Calculated properties

CsCl-type table salt / r²SCAN / energy above hull (E_hull) 160 meV/atom / cohesion energy 3.13 eV/atom / mass per unit volume 2.34 g cm⁻³ [experimental value: NaCl (Fm-3m): cohesive energy = 3.19 eV per atom; NaCl (halite, Fm-3m): density = 2.17 g/cm³ (298 K)]